First-principles data

* Ir4LaSrGe4 (space group No. 123): r2SCAN average interband dielectric loss factor ε″ over the 800–2500 nm band 16
* LaYCuSi3 (space group Fmmm): r2SCAN Cu 3d orbital occupancy per atom 9.7, centre of gravity of the occupied Cu 3d states with respect to the Fermi energy -3.81 eV, Si 3p orbital occupancy per atom 3.0, centre of gravity of the occupied Si 3p states with respect to the Fermi energy -3.49 eV
* CuPd2Nb (space group No. 139): r2SCAN Nb 4d orbital occupancy per atom 4.2, centre of gravity of the occupied Nb 4d states with respect to the Fermi energy -3.03 eV, Pd 4d orbital occupancy per atom 9.2, centre of gravity of the occupied Pd 4d states with respect to the Fermi energy -4.04 eV, Cu 3d orbital occupancy per atom 9.7, centre of gravity of the occupied Cu 3d states with respect to the Fermi energy -3.22 eV
* Al5As3S3 (space group No. 25): r2SCAN shifted to the HSE06 gap long-wavelength index of refraction 2.49, electronic part of the relative permittivity (εel) 6.18, optical constant n at 589 nm 2.64, long-wavelength birefringence 0.017, Δn(589 nm) 0.026, direct-transition absorption onset at α = 1 × 10⁴ cm⁻¹ 3.29 eV